PtSSe on WTe2 by r2SCAN+rVV10 → binding energy Eb 15.9 meV/Å², interlayer spacing 3.70 angstrom, interface dipole 0.119 eV
PdSe2/HfNBr van der Waals heterostructure by r2SCAN+rVV10 → binding energy Eb 13.2 meV/Å², interlayer spacing 3.39 angstrom, interface dipole 0.102 eV
InSe/SnS2 van der Waals heterostructure by r2SCAN+rVV10 → binding energy Eb 11.9 meV/Å², interlayer spacing 3.45 angstrom, interface dipole -0.00354 eV
WSeS on PtSe2 by r2SCAN+rVV10 → binding energy Eb 16.0 meV/Å², interlayer spacing 3.40 angstrom, interface dipole -0.00934 eV
MoTe2 on PtSSe by r2SCAN+rVV10 → binding energy Eb 15.8 meV/Å², interlayer spacing 3.69 angstrom, interface dipole -0.0973 eV
antimonene/GaSe van der Waals heterostructure by r2SCAN+rVV10 → binding energy Eb 11.1 meV/Å², interlayer spacing 3.74 angstrom, interface dipole 0.0535 eV
CaFI/Mo0.25W0.75Te2 van der Waals heterostructure by r2SCAN+rVV10 → binding energy Eb 12.5 meV/Å², interlayer spacing 3.90 angstrom, interface dipole -0.0997 eV
WS2/ZrNI van der Waals heterostructure by r2SCAN+rVV10 → binding energy Eb 16.5 meV/Å², interlayer spacing 3.62 angstrom, interface dipole 0.0713 eV
MoSTe/MoSi2N4 van der Waals heterostructure by r2SCAN+rVV10 → binding energy Eb 19.2 meV/Å², interlayer spacing 3.65 angstrom, interface dipole 0.118 eV
LaOBr/BiOI van der Waals heterostructure by r2SCAN+rVV10 → binding energy Eb 10.3 meV/Å², interlayer spacing 3.66 angstrom, interface dipole -0.00519 eV
LaOI/WTeSe van der Waals heterostructure by r2SCAN+rVV10 → binding energy Eb 13.0 meV/Å², interlayer spacing 3.66 angstrom, interface dipole -0.0886 eV
MoSTe/Mo0.75W0.25Te2 van der Waals heterostructure by r2SCAN+rVV10 → binding energy Eb 17.5 meV/Å², interlayer spacing 3.94 angstrom, interface dipole -0.0474 eV
MgI2/ZrSe3 van der Waals heterostructure by r2SCAN+rVV10 → binding energy Eb 11.8 meV/Å², interlayer spacing 3.80 angstrom, interface dipole -0.0406 eV
WSTe/ZrNI van der Waals heterostructure by r2SCAN+rVV10 (remark: unreliable, as it has next to no gap) → binding energy Eb 16.6 meV/Å², interlayer spacing 3.88 angstrom, interface dipole -0.0480 eV
MgAl2S4/HfS3 van der Waals heterostructure by r2SCAN+rVV10 → binding energy Eb 14.4 meV/Å², interlayer spacing 3.44 angstrom, interface dipole -0.00765 eV
BiOCl/MgAl2S4 van der Waals heterostructure by r2SCAN+rVV10 → binding energy Eb 11.7 meV/Å², interlayer spacing 3.41 angstrom, interface dipole -0.0239 eV